DFT results

[DFT-PBE] TaNbN2 (Pmm2), Pmm2 order with 50% unlike pairs: calculated band gap = 0.00 eV